Relaxed structures from a DFT study of these cases:
- C on O's site with added H near the interface of amorphous Al2O3 on amorphous InGaZnO4
- C on O's site near the interface of amorphous Al2O3 on amorphous InGaZnO4

They can include metastable forms and reference structures, such as a clean host or a free molecule. Learned potentials proposed many of the starting structures, and made any amorphous part.

A periodic cell (Al52CGa20In20O157Zn20, charge -1, net moment 1 μB), relaxed in r2SCAN:
270
Lattice="11 0 0 0 11 0 0 0 25.6374" pbc="T T T"
C 5.387 6.823 0.089
O 0.27 9.916 0.24
Ga 8.326 3.74 0.289
O 7.563 9.435 0.277
In 2.562 3.897 0.57
Zn 7.019 0.257 0.737
Zn 3.591 0.498 0.684
O 8.939 5.348 1.031
In 3.509 7.435 1.092
O 1.373 7.699 1.115
In 9.417 9.073 1.082
O 5.904 3.28 1.171
Ga 5.515 5.21 1.206
In 10.932 6.122 1.164
O 9.073 2.672 1.604
O 3.319 9.799 1.609
O 0.392 0.955 1.74
O 3.107 2.139 1.658
Zn 10.973 2.869 1.667
O 3.699 5.173 1.763
Zn 1.454 9.633 1.856
O 0.849 4.467 2.206
O 5.799 0.311 2.326
O 8.76 10.627 2.431
O 9.628 7.521 2.535
Ga 5.763 2.138 2.568
O 6.359 5.628 2.89
Zn 8.396 5.802 2.903
Ga 10.34 0.3 3.092
O 4.318 7.705 3.079
Ga 2.828 2.017 3.46
Zn 8.837 2.891 3.516
O 0.361 9.716 3.488
In 4.249 9.881 3.497
O 1.048 6.726 3.696
O 7.139 2.108 3.804
O 4.571 2.7 3.892
Zn 4.877 4.731 3.951
Ga 1.317 4.881 3.988
Ga 10.707 7.959 3.989
In 7.353 10.953 4.147
O 2.886 0.36 4.192
O 9.304 4.59 4.221
O 1.601 3.01 4.345
Zn 2.872 7.129 4.266
In 6.026 7.343 4.35
O 10.079 1.483 4.472
O 6.008 9.416 4.466
O 3.147 5.221 4.669
O 7.927 6.939 5.037
Zn 1.566 10.176 5.041
O 2.943 8.838 5.126
Ga 5.686 2.472 5.508
O 6.124 4.28 5.506
O 8.756 10.077 5.464
Zn 0.116 2.949 5.667
O 10.649 8.135 5.787
O 6.551 0.932 5.944
O 0.787 4.905 5.907
In 8.258 5.018 5.952
O 5.036 6.85 6.157
In 9.753 0.556 6.488
In 2.75 4.101 6.461
O 4.115 2.381 6.606
In 8.653 8.265 6.619
O 0.811 10.759 6.737
Zn 0.253 6.535 6.765
O 9.704 2.64 7.027
In 3.836 8.304 6.956
Zn 2.722 0.945 7.083
O 1.475 2.538 7.187
O 4.116 10.411 7.326
Zn 5.635 5.399 7.359
O 9.376 6.315 7.41
O 1.719 7.679 7.626
In 6.312 10.845 7.67
O 7.399 4.427 7.775
O 7.008 8.845 7.807
Ga 0.784 9.296 7.895
O 8.399 0.424 8.137
O 3.989 4.54 8.106
In 8.059 2.559 8.502
O 6.044 1.88 8.65
Ga 4.381 2.714 8.568
O 10.085 9.046 8.625
In 0.208 3.064 8.798
Zn 8.483 5.524 9.023
O 3.285 1.185 9.119
O 4.165 8.333 9.069
Ga 3.836 10.231 9.238
O 5.934 6.12 9.259
O 1.916 9.773 9.354
O 10.884 1.15 9.586
O 9.4 3.824 9.648
Zn 2.228 7.616 9.597
In 6.289 8.16 9.655
O 5.64 10.408 9.864
O 1.682 3.887 10.008
In 9.305 10.913 9.987
Zn 1.594 0.539 10.092
Ga 9.969 7.894 10.137
O 8.299 7.068 10.243
Ga 4.662 5.276 10.271
O 4.536 3.402 10.403
O 0.476 6.925 10.396
Zn 6.077 1.301 10.563
O 8.029 1.513 10.592
O 3.183 6.391 10.756
Ga 2.87 2.991 11.191
O 9.76 9.363 11.31
In 1.209 5.32 11.591
O 2.17 1.382 11.695
In 9.19 2.85 11.689
O 3.385 9.338 11.808
Zn 7.509 6.256 11.949
O 5.424 5.907 11.985
Ga 4.222 7.486 11.957
O 5.894 8.466 11.973
O 10.953 3.675 12.246
O 5.197 1.218 12.255
Zn 5.029 10.313 12.315
O 8.115 4.519 12.403
O 2.823 4.211 12.545
O 10.107 1.074 12.768
Ga 0.93 1.261 13.028
Ga 9.797 8.919 13.098
O 8.309 7.721 13.232
Ga 2.297 9.111 13.301
Zn 4.361 4.879 13.391
O 0.556 8.27 13.42
O 3.265 7.344 13.502
Ga 5.922 2.028 13.692
O 0.611 5.596 13.654
O 7.772 2.173 13.795
Ga 6.697 8.429 13.756
O 1.533 10.744 13.892
O 5.867 3.836 14.037
Al 0.061 3.98 14.024
Al 7.758 4.04 14.058
O 6.273 10.184 14.06
O 0.993 2.509 14.336
Al 0.67 6.978 14.645
O 9.495 9.922 14.593
In 9.316 1.059 14.774
O 9.455 3.803 14.841
O 7.481 5.556 15.049
O 3.124 9.229 15.1
O 5.747 7.594 15.221
O 4.132 5.687 15.337
Al 3.66 7.501 15.31
O 5.326 1.437 15.386
O 10.231 7.23 15.614
Al 1.951 10.437 15.619
Al 6.206 10.921 15.658
O 3.081 3.39 15.835
Al 5.833 5.667 15.81
O 1.99 6.776 15.755
Al 8.669 6.478 16.032
Al 1.415 2.514 16.079
O 0.682 4.258 16.125
Al 2.466 5.042 16.076
Al 9.841 8.967 16.056
O 7.846 0.299 16.225
O 2.25 0.985 16.308
Al 4.609 2.753 16.406
O 8.201 8.226 16.357
O 0.482 9.664 16.363
O 10.548 1.866 16.476
Al 9.852 3.577 16.662
O 5.752 4.09 16.786
O 5.55 9.748 16.791
Al 6.52 8.202 16.913
O 8.092 2.814 17.234
O 8.955 5.147 17.199
O 3.98 7.662 17.291
O 6.657 6.373 17.367
Al 7.298 4.331 17.613
O 2.746 10.161 17.714
Al 7.921 1.157 17.764
Al 4.206 9.308 17.837
O 4.298 1.927 17.925
O 2.548 5.204 17.852
Al 2.642 1.044 18.137
O 1.556 2.567 18.069
Al 0.998 9.576 18.067
Al 2.743 6.872 18.317
O 10.335 3.507 18.507
O 10.196 9.088 18.548
O 6.502 0.554 18.642
Al 10.905 1.787 18.649
Al 1.185 4.298 18.635
O 1.381 7.943 18.555
O 6.757 8.499 18.697
O 0.883 0.188 18.839
O 9.339 0.818 18.757
O 0.146 5.735 18.922
Al 7.222 6.788 19.131
Al 9.477 5.034 19.22
O 7.484 4.735 19.332
O 8.959 6.825 19.334
Al 10.709 7.433 19.276
Al 5.126 1.532 19.458
O 4.565 9.355 19.63
Al 9.505 10.303 19.646
Al 6.404 9.972 19.769
O 3.324 0.904 19.895
O 3.46 6.746 19.933
O 1.949 4.23 20.342
O 5.949 6.394 20.321
O 0.482 1.91 20.453
O 5.951 2.838 20.461
O 8.012 10.183 20.494
Al 1.023 0.184 20.716
Al 4.854 7.773 20.71
Al 6.179 4.649 20.78
O 5.573 0.369 20.857
O 2.135 9.722 20.896
Al 3.796 10.513 20.937
O 9.779 4.687 20.953
O 0.11 7.472 21.005
Al 2.966 5.5 21.077
O 10.48 10.367 21.068
O 6.219 8.781 21.422
Al 1.345 2.994 21.475
Al 6.598 1.673 21.809
O 4.409 4.683 21.77
Al 0.064 5.764 21.81
Al 1.666 8.148 21.804
O 3.695 8.071 22.07
Al 7.595 9.624 22.119
O 1.816 6.276 22.162
O 8.245 2.373 22.25
O 7.191 4.926 22.273
Al 8.867 4.205 22.407
O 1.04 0.458 22.523
O 2.728 2.45 22.518
O 0.503 3.987 22.633
O 3.893 10.911 22.753
Al 10.616 10.255 22.858
O 7.013 0.127 22.965
Al 4.149 3.387 22.968
O 9.06 9.099 22.973
O 5.58 2.352 23.116
O 9.802 5.929 23.09
Al 2.499 0.838 23.316
O 0.716 8.845 23.257
Al 9.317 7.479 23.724
Al 4.142 8.006 23.74
Al 5.388 10.903 23.738
Al 6.662 5.695 23.797
Al 8.73 1.715 23.86
O 7.607 7.173 24.097
O 10.034 0.533 24.156
O 9.383 3.502 24.177
O 5.064 6.48 24.17
O 5.437 9.176 24.177
Al 0.155 3.919 24.328
O 4.107 3.552 24.727
O 2.755 8.163 24.723
O 6.838 4.317 24.854
O 2.168 0.52 24.97
Al 5.801 2.676 25
Al 1.009 8.418 25.009
O 5.208 0.847 25.231
O 7.553 1.845 25.189
O 1.031 5.138 25.228
O 10.255 7.669 25.22
Al 6.596 8.225 25.155
O 0.629 2.57 25.36
Al 0.466 0.74 25.514

A periodic cell (Al52CGa20In20O157Zn20, charge +3, net moment 1 μB), relaxed in r2SCAN:
270
Lattice="11 0 0 0 11 0 0 0 25.6374" pbc="T T T"
Ga 8.423 3.494 0.167
In 2.365 3.622 0.237
O 0.291 10.04 0.206
O 7.657 9.432 0.277
Zn 3.649 0.682 0.713
Zn 6.937 0.164 0.776
C 4.611 5.932 0.933
In 3.691 8.058 0.988
O 1.566 7.963 1.101
O 5.939 3.12 1.249
O 8.295 5.115 1.235
O 3.622 5.327 1.218
In 9.495 9.086 1.159
Ga 6.441 4.974 1.276
In 0.356 6.296 1.339
O 9.15 2.558 1.582
O 3.381 10.017 1.643
O 3.098 2.287 1.672
Zn 10.997 2.912 1.693
O 0.485 0.988 1.754
Zn 1.491 9.976 1.844
O 0.875 4.474 2.243
O 5.733 0.277 2.285
O 9.793 7.415 2.515
O 8.872 10.529 2.577
Ga 5.885 2.044 2.688
O 4.482 7.813 2.948
Ga 10.429 0.335 3.15
O 6.39 5.599 3.082
Zn 8.556 5.829 3.136
Ga 2.911 2.053 3.484
Zn 8.899 2.851 3.504
O 1.202 6.729 3.539
O 0.454 9.73 3.495
In 4.423 9.971 3.565
O 7.27 1.964 3.862
O 4.668 2.653 3.95
Ga 1.369 4.868 4.013
Ga 10.871 7.958 3.975
O 2.938 0.355 4.129
Zn 5.066 4.681 4.205
Zn 3.051 7.122 4.158
O 9.405 4.493 4.308
O 1.683 3.006 4.392
In 6.164 7.381 4.384
O 6.217 9.43 4.447
In 7.646 10.934 4.423
O 10.112 1.498 4.486
O 3.24 5.203 4.528
O 8.066 6.878 5.037
Zn 1.698 10.122 5.03
O 3.12 8.802 5.074
Ga 5.69 2.345 5.64
Zn 0.081 2.847 5.644
O 6.25 4.113 5.644
O 10.774 8.049 5.748
O 8.982 10.133 5.791
O 0.847 4.897 5.861
O 6.584 0.837 6.048
In 8.357 4.933 6.045
O 5.111 6.758 6.098
In 2.745 4.004 6.381
O 4.064 2.272 6.584
In 8.803 8.22 6.717
O 1.005 10.673 6.748
Zn 0.352 6.487 6.796
In 3.957 8.236 6.964
In 9.956 0.47 7.05
Zn 2.72 0.857 7.118
O 9.665 2.603 7.084
O 1.431 2.501 7.164
Zn 5.666 5.348 7.438
O 9.487 6.235 7.424
O 4.176 10.325 7.362
O 1.866 7.587 7.584
O 7.027 8.744 7.796
In 6.37 10.779 7.802
O 7.453 4.468 7.869
Ga 0.918 9.18 7.869
O 3.967 4.48 7.998
O 8.361 0.379 8.449
O 10.185 8.895 8.437
O 5.993 1.891 8.619
In 8.009 2.566 8.57
Ga 4.32 2.693 8.556
In 0.219 3.063 8.789
O 3.273 1.135 9.097
Zn 8.582 5.523 9.081
O 4.211 8.259 9.091
O 10.87 0.98 9.207
O 5.9 6.062 9.313
Ga 3.851 10.149 9.275
O 1.946 9.692 9.368
Zn 2.262 7.517 9.588
O 9.463 3.825 9.68
In 6.318 8.102 9.671
O 5.64 10.396 9.907
Zn 1.563 0.503 9.982
O 1.659 3.879 10.014
Ga 9.99 7.927 10.049
O 8.313 7.085 10.222
O 0.46 6.891 10.331
In 9.304 0.208 10.416
O 4.483 3.38 10.397
Ga 4.679 5.246 10.387
Zn 5.95 1.385 10.562
O 7.87 1.762 10.654
O 3.164 6.335 10.802
Ga 2.827 2.974 11.21
O 9.722 9.353 11.224
O 2.077 1.358 11.596
In 1.166 5.301 11.594
In 9.123 3.026 11.72
O 3.396 9.333 11.776
Zn 7.488 6.361 11.987
Ga 4.202 7.48 11.975
O 5.896 8.43 11.977
O 5.392 5.892 12.059
O 10.033 0.981 12.323
O 5.127 1.213 12.268
O 10.991 3.554 12.301
Zn 5.037 10.303 12.291
O 8.103 4.647 12.463
O 2.754 4.148 12.604
Ga 0.797 1.243 12.88
Ga 9.772 8.952 13.023
O 8.283 7.785 13.246
Ga 2.26 9.132 13.245
O 0.512 8.285 13.335
Zn 4.307 4.836 13.433
O 3.199 7.369 13.486
O 0.44 5.6 13.57
Ga 5.921 1.991 13.684
O 7.792 2.18 13.731
Ga 6.656 8.451 13.79
O 1.435 10.748 13.797
O 5.837 3.795 14.024
Al 10.988 3.966 14.082
Al 7.677 4.078 14.075
O 6.244 10.209 14.068
O 0.536 2.232 14.396
Al 0.598 6.985 14.549
O 9.48 10.05 14.475
In 9.326 1.17 14.8
O 9.346 3.8 14.869
O 7.385 5.599 15.044
O 2.997 9.245 15.092
O 5.678 7.619 15.234
O 4.055 5.69 15.334
Al 3.552 7.514 15.293
O 5.318 1.457 15.395
O 10.157 7.292 15.499
Al 1.794 10.447 15.54
O 1.892 6.756 15.68
Al 6.191 10.944 15.673
O 2.989 3.362 15.783
Al 5.75 5.72 15.832
O 0.622 4.235 15.909
Al 9.751 9.024 15.903
Al 2.366 5.03 16.03
Al 8.624 6.52 15.958
Al 1.308 2.487 16.078
O 7.84 0.347 16.236
O 2.135 0.957 16.292
O 8.143 8.279 16.296
Al 4.547 2.769 16.386
O 0.345 9.7 16.371
O 10.46 1.932 16.637
Al 9.754 3.649 16.688
O 5.679 4.126 16.796
O 5.5 9.772 16.796
Al 6.479 8.234 16.908
O 8.92 5.232 17.156
O 3.866 7.681 17.245
O 8.044 2.888 17.269
O 6.602 6.403 17.387
Al 7.247 4.417 17.602
Al 7.876 1.221 17.777
O 2.312 5.24 17.811
Al 4.112 9.332 17.78
O 2.634 10.152 17.767
O 4.203 1.913 17.896
O 1.505 2.599 18.044
Al 2.555 1.034 18.111
Al 0.888 9.573 18.079
Al 2.658 6.882 18.286
O 10.341 3.666 18.524
O 1.245 7.885 18.536
O 6.444 0.594 18.637
Al 10.832 1.857 18.592
O 6.763 8.528 18.686
O 10.177 9.148 18.728
O 0.775 0.23 18.825
O 9.256 0.938 18.843
Al 1.187 4.267 18.809
Al 7.224 6.824 19.116
O 7.468 4.763 19.342
O 8.973 6.807 19.332
Al 5.025 1.54 19.428
Al 9.418 5.023 19.403
Al 10.655 7.499 19.424
O 0.217 5.684 19.596
O 4.535 9.387 19.572
Al 6.37 10.014 19.7
Al 9.512 10.43 19.711
O 3.499 6.733 19.841
O 3.256 0.877 19.915
O 2.173 4.111 20.323
O 5.982 6.448 20.34
O 0.472 2.008 20.415
O 5.874 2.877 20.405
O 7.987 10.19 20.471
Al 1.03 0.291 20.648
Al 4.825 7.797 20.624
Al 6.136 4.7 20.765
O 5.554 0.39 20.876
O 2.021 9.757 20.865
Al 3.729 10.436 20.938
Al 3.012 5.505 21.015
O 9.566 4.683 21.147
O 10.951 7.654 21.161
O 10.421 10.542 21.195
O 6.141 8.823 21.393
Al 1.445 2.971 21.48
Al 0.086 5.772 21.644
Al 6.488 1.74 21.68
O 4.451 4.718 21.738
Al 1.603 8.199 21.779
O 1.838 6.363 21.994
O 3.662 8.23 21.965
Al 7.558 9.567 22.013
O 8.171 2.197 22.211
O 7.111 4.809 22.323
Al 8.669 3.924 22.41
O 1.172 0.633 22.473
O 2.85 2.481 22.492
O 0.633 4.043 22.556
O 3.9 10.877 22.776
Al 4.229 3.432 22.929
Al 10.887 10.489 22.873
O 7.11 0.032 23.061
O 5.609 2.313 23.116
O 8.525 8.766 23.25
Al 2.614 0.938 23.33
O 10.283 5.967 23.289
O 0.745 8.981 23.307
Al 4.249 7.97 23.587
Al 8.419 1.216 23.704
Al 5.396 10.876 23.714
Al 6.572 5.629 23.814
O 5.104 6.507 23.891
Al 9.409 7.28 23.911
O 9.998 0.491 24.087
O 9.287 3.729 24.122
Al 10.999 4.368 24.141
O 5.558 9.133 24.171
O 7.728 6.826 24.482
Al 7.169 8.509 24.538
O 4.089 3.463 24.705
O 2.916 8.323 24.675
O 2.174 0.752 24.992
Al 5.765 2.631 25.038
O 6.68 4.287 24.956
Al 1.087 8.559 25.027
O 5.231 0.807 25.21
O 7.57 1.794 25.153
O 0.462 2.724 25.288
O 1.078 5.227 25.282
O 10.363 7.695 25.354
Al 0.43 0.877 25.495

A periodic cell (Al52CGa20In20O157Zn20, charge +1, net moment 1 μB), relaxed in r2SCAN:
270
Lattice="11 0 0 0 11 0 0 0 25.6374" pbc="T T T"
O 0.263 9.998 0.216
Ga 8.267 3.528 0.309
O 7.625 9.435 0.274
In 2.46 3.725 0.359
Zn 6.936 0.187 0.731
Zn 3.662 0.637 0.707
C 4.583 6.045 0.921
In 3.746 8.05 0.949
O 1.569 7.932 1.059
In 9.468 9.056 1.135
O 6.018 3.167 1.224
O 8.193 5.182 1.232
O 3.566 5.387 1.217
Ga 6.319 5.115 1.304
In 0.371 6.276 1.313
O 9.174 2.623 1.624
O 3.138 2.241 1.681
Zn 0.033 2.885 1.718
O 3.364 9.985 1.658
O 0.495 0.966 1.756
Zn 1.479 9.852 1.846
O 5.698 0.306 2.229
O 0.971 4.448 2.202
O 9.803 7.397 2.49
O 8.869 10.515 2.581
Ga 5.87 2.068 2.651
Ga 10.433 0.311 3.141
Zn 8.528 5.83 3.122
O 4.512 7.852 3.056
O 6.419 5.627 3.158
Ga 2.935 2.035 3.493
Zn 8.893 2.853 3.55
O 1.202 6.712 3.534
O 0.455 9.71 3.506
In 4.43 9.973 3.572
O 7.238 1.976 3.861
O 4.681 2.681 3.946
Ga 1.4 4.859 4.006
Ga 10.861 7.933 3.977
O 2.971 0.363 4.199
Zn 5.075 4.72 4.226
Zn 3.048 7.143 4.153
O 9.411 4.519 4.302
O 1.69 2.995 4.376
In 6.173 7.435 4.419
O 10.113 1.491 4.472
O 6.215 9.508 4.528
In 7.682 10.961 4.451
O 3.247 5.215 4.568
Zn 1.683 10.12 5.034
O 8.088 6.931 5.067
O 3.082 8.799 5.132
Ga 5.744 2.363 5.611
Zn 0.109 2.822 5.643
O 6.265 4.139 5.661
O 10.806 8.047 5.758
O 9.012 10.137 5.816
O 0.855 4.877 5.861
In 8.357 4.977 6.036
O 6.717 0.93 6.126
O 5.15 6.773 6.149
In 2.773 4.018 6.395
O 4.117 2.288 6.586
In 8.822 8.229 6.725
Zn 0.372 6.472 6.79
O 1.026 10.685 6.772
In 3.963 8.238 6.976
In 9.973 0.452 7.095
Zn 2.765 0.859 7.081
O 9.71 2.583 7.107
O 1.473 2.497 7.165
Zn 5.689 5.347 7.444
O 9.51 6.247 7.441
O 4.229 10.34 7.373
O 1.876 7.564 7.613
O 7.057 8.773 7.832
In 6.394 10.797 7.82
O 7.477 4.469 7.875
Ga 0.938 9.166 7.853
O 3.988 4.484 8.039
O 10.205 8.915 8.448
O 8.38 0.38 8.504
In 8.027 2.564 8.557
Ga 4.341 2.687 8.555
O 6.012 1.894 8.667
In 0.24 3.069 8.775
O 3.281 1.142 9.094
Zn 8.6 5.533 9.077
O 4.229 8.275 9.11
O 10.872 1.006 9.28
O 5.922 6.06 9.334
Ga 3.87 10.17 9.271
O 1.969 9.691 9.363
Zn 2.269 7.546 9.606
O 9.477 3.835 9.672
In 6.33 8.104 9.674
Zn 1.578 0.499 9.97
O 1.676 3.88 10.015
Ga 9.999 7.941 10.047
O 5.627 10.424 9.975
O 8.329 7.09 10.234
O 4.495 3.369 10.417
Ga 4.67 5.239 10.365
O 0.471 6.918 10.363
In 9.305 0.225 10.472
Zn 5.954 1.438 10.604
O 7.886 1.779 10.696
O 3.164 6.334 10.801
Ga 2.829 2.964 11.209
O 9.74 9.361 11.247
O 2.084 1.343 11.6
In 1.186 5.315 11.586
In 9.14 3.077 11.694
O 3.392 9.319 11.803
Zn 7.461 6.354 11.963
Ga 4.199 7.474 11.979
O 5.898 8.416 11.981
O 5.38 5.884 12.057
Zn 5.055 10.307 12.229
O 5.109 1.228 12.304
O 10.992 3.596 12.277
O 10.037 1.006 12.447
O 8.07 4.644 12.46
O 2.753 4.138 12.605
Ga 0.845 1.22 12.915
Ga 9.774 8.899 13.027
O 8.275 7.75 13.249
Ga 2.271 9.121 13.275
Zn 4.299 4.837 13.42
O 0.524 8.274 13.36
O 3.201 7.346 13.498
O 0.493 5.604 13.583
Ga 5.884 2.008 13.727
O 7.748 2.185 13.763
Ga 6.652 8.444 13.781
O 1.456 10.736 13.845
O 5.823 3.816 14.062
Al 0.034 3.97 14.062
Al 7.685 4.059 14.074
O 6.244 10.201 14.057
O 0.691 2.304 14.361
O 9.471 10.006 14.46
Al 0.609 6.979 14.576
In 9.323 1.131 14.711
O 9.381 3.801 14.821
O 7.397 5.557 15.07
O 3.015 9.223 15.112
O 5.671 7.59 15.216
O 4.046 5.669 15.339
Al 3.562 7.491 15.301
O 5.309 1.443 15.445
O 10.152 7.278 15.508
Al 1.826 10.431 15.594
O 1.897 6.75 15.712
Al 6.198 10.926 15.664
O 3.005 3.351 15.827
Al 5.743 5.666 15.816
O 0.629 4.236 15.925
Al 9.741 9.014 15.903
Al 2.373 5.017 16.047
Al 8.617 6.514 15.972
Al 1.328 2.478 16.074
O 7.864 0.315 16.174
O 2.176 0.961 16.308
O 8.127 8.268 16.285
O 0.34 9.681 16.358
Al 4.527 2.73 16.453
O 10.458 1.903 16.552
Al 9.781 3.632 16.636
O 5.659 4.091 16.831
O 5.484 9.756 16.773
Al 6.454 8.208 16.885
O 8.049 2.887 17.196
O 8.943 5.221 17.159
O 3.868 7.656 17.248
O 6.6 6.38 17.355
Al 7.252 4.408 17.575
Al 7.947 1.211 17.688
O 2.606 10.134 17.735
O 2.342 5.211 17.821
Al 4.089 9.316 17.754
O 4.201 1.879 18.006
O 1.494 2.589 18.034
Al 0.856 9.559 18.072
Al 2.512 1.02 18.163
Al 2.633 6.868 18.282
O 6.528 0.588 18.547
O 10.332 3.635 18.46
O 1.231 7.886 18.522
Al 10.82 1.852 18.597
O 6.723 8.51 18.654
O 10.152 9.139 18.719
O 0.723 0.215 18.763
O 9.259 0.933 18.805
Al 1.166 4.26 18.791
Al 7.197 6.811 19.101
O 7.455 4.783 19.298
Al 9.418 5.037 19.281
O 8.944 6.822 19.291
Al 5.293 1.616 19.364
Al 10.633 7.487 19.407
O 0.195 5.702 19.451
O 4.48 9.387 19.531
Al 6.338 9.991 19.675
Al 9.508 10.44 19.706
O 3.447 6.71 19.845
O 2.896 0.84 20.006
O 5.949 6.444 20.314
O 0.397 2 20.38
O 6.027 2.87 20.426
O 2.08 4.108 20.354
O 7.963 10.205 20.437
Al 1.11 0.297 20.58
Al 4.78 7.786 20.612
O 5.447 0.433 20.725
Al 6.174 4.704 20.776
O 1.988 9.672 20.857
Al 3.675 10.471 20.881
O 9.6 4.648 20.998
Al 2.973 5.484 21.027
O 10.905 7.58 21.163
O 10.437 10.551 21.163
O 6.096 8.86 21.311
Al 1.378 2.91 21.488
Al 0.011 5.72 21.635
O 4.444 4.69 21.692
Al 6.575 1.681 21.776
Al 1.563 8.164 21.789
O 1.757 6.295 22.022
O 3.629 8.133 21.962
Al 7.495 9.617 21.995
O 8.225 2.338 22.255
O 7.161 4.926 22.299
O 1.189 0.679 22.414
Al 8.78 4.143 22.439
O 2.807 2.53 22.536
O 0.502 3.952 22.577
O 3.885 10.885 22.708
Al 10.9 10.545 22.835
O 6.955 0.111 22.867
Al 4.211 3.454 22.938
O 5.591 2.36 23.091
O 9.898 5.772 23.174
O 8.432 8.76 23.224
Al 2.618 0.943 23.314
O 0.691 9.003 23.271
Al 4.202 7.941 23.59
Al 5.363 10.871 23.672
Al 8.741 1.699 23.835
Al 6.541 5.631 23.82
O 5.05 6.466 23.863
Al 9.312 7.234 23.877
O 10.1 0.578 24.101
O 5.526 9.127 24.122
O 9.323 3.475 24.209
Al 0.055 4.081 24.249
O 7.654 6.843 24.526
Al 7.124 8.523 24.539
O 2.853 8.356 24.61
O 4.099 3.482 24.715
O 6.732 4.234 24.857
O 2.196 0.63 24.96
Al 5.772 2.638 24.994
Al 1.067 8.549 24.987
O 5.209 0.816 25.159
O 7.576 1.768 25.184
O 1.012 5.19 25.236
O 0.592 2.661 25.322
O 10.352 7.65 25.253
Al 0.493 0.817 25.521
